DFT results

According to r²SCAN on r²SCAN+rVV10 geometries, a surface Ta atom (bonded to 10 Ta, and to N of the adsorbate; 0.2 Å above the adsorbate-free surface's top heavy atom; one of 2 alike) beside reacted N2O (split into N2 (on Ta) and O (on Ta)) on pristine Ta(110) (coverage 0.81 × 10¹⁴ cm⁻²) (remark: other products may be lower) has a Bader charge of Ta (ground state) of 0.36 e and a Bader charge of Ta (with the core hole, counting its charge) of -0.32 e.
At the r²SCAN on r²SCAN+rVV10 geometries level, a Ta atom (in C12H29N3Ta; bonded to 3 N, and to 2 O of the surface) of the adsorbed product of the step O-H* + Ta(NtBu)(NEt2)3 → O-Ta(NtBu)(NEt2)2* + HNEt2 on hydroxylated (0001) slab of hexagonal La2O3 (OH coverage: 10.0 nm⁻²) (coverage 0.83 × 10¹⁴ cm⁻²) (remark: one of several forms of this termination; the surface is metastable, as it has a lower form; the product may have lower forms; a little less sure, as it converged slowly) shows a Bader charge of Ta (with the core hole, counting its charge) of 2.35 e and an adsorbate's gain of Bader electrons with the core hole (which overstates the charge transfer) of 0.34.
At the DFT (r2SCAN) level, Mg on Hf's site next to Ta on Hf's site in HfZrO4 [Pc] (polar orthorhombic phase, Hf and Zr in alternate (001) planes, charge -1, atom: Ta with 7 O at 1.87 to 2.25 Å, part of the defect) shows a Bader charge of Ta (ground state) of 2.91 e.
At the DFT (r2SCAN) level, an interstitial Ta impurity in carbon-doped silicon oxide (SiCOH) with 2 CH3 per 3 Si (charge state q = +1, lowest-energy site per supercell, averaged over supercells) (remark: the glass is a bond-switching model) shows a Bader charge of Ta of 2.38 e and a net spin moment of 0.0 μB.
At the r²SCAN on r²SCAN+rVV10 geometries level, a surface Ta atom (bonded to 5 O, and to O of the adsorbate; 1.9 Å below the adsorbate-free surface's top heavy atom) beside intact adsorbed EtOH on non-crystalline Ta2O5 carrying 4.7 OH per nm² of surface (coverage 0.79 × 10¹⁴ cm⁻²) (remark: one small patch, and a learned potential made the glass; the surface is metastable, as it has a lower form) shows a Bader charge of Ta (ground state) of 2.94 e and a Bader charge of Ta (with the core hole, counting its charge) of 2.82 e.
According to r²SCAN on r²SCAN+rVV10 geometries, a Ta atom (bonded to 5 F, and to O of the surface) of intact adsorbed TaF5 on Si(100)-(2×1) with every dimer capped by one OH and one H, the OH groups aligned on one side of the row (coverage 0.85 × 10¹⁴ cm⁻²) (remark: the surface is metastable, as it has a lower form; less sure, as electrons probably drifted into a level that the hole pulls down) has a Bader charge of Ta (with the core hole, counting its charge) of 2.99 e and an adsorbate's gain of Bader electrons with the core hole (which overstates the charge transfer) of 0.57.
At the DFT (r2SCAN) level, interstitial tantalum (Ta_i) diffusion in NbB2 [P6/mmm] shows a Bader charge of Ta (at the transition state) of 0.51 e, a magnetic moment of Ta (at the transition state) of 0 μB, a relaxation volume (at the transition state) of 29.0 Å³, a shortest Ta-B distance (at the transition state) of 2.04 Å and a shortest Ta-Nb distance (at the transition state) of 2.63 Å.
At the DFT (r2SCAN) level, tantalum diffusion by exchange with a vacancy in Al3Ru2 [I4/mmm] (starting from Ta_Ru + V_Ru, lowest-energy pair with Ta moved to the Al site) shows a Bader charge of Ta (in the lowest state) of 1.16 e, a magnetic moment of Ta (in the lowest state) of 0 μB, a relaxation volume (in the lowest state) of 7.3 Å³, a shortest Ta-Ru distance (in the lowest state) of 2.57 Å and a shortest Ta-Al distance (in the lowest state) of 2.78 Å.
At the DFT (r2SCAN) level, TaKO3 [Pm-3m] (ideal cubic perovskite) shows a Bader charge of Ta (on the site beside 6 O) of 2.99 e, a Bader charge of O (on the site beside 2 Ta) of -1.27 e and a Bader charge of K (on the site beside 12 O) of 0.83 e.
According to r²SCAN on r²SCAN+rVV10 geometries, a Ta atom (in C8H24N4Ta; bonded to 4 N, and to O of the surface) of the adsorbed product of the step O-H* + Ta(NMe2)5 → O-Ta(NMe2)4* + HNMe2 on hydroxylated bixbyite In2O3(111) surface with 3.4 bridging OH groups per nm² (coverage 0.56 × 10¹⁴ cm⁻²) (remark: the product may have lower forms) has a Bader charge of Ta (ground state) of 2.60 e, a Bader charge of Ta (with the core hole, counting its charge) of 2.36 e and an adsorbate's gain of Bader electrons with the core hole (which overstates the charge transfer) of 0.35.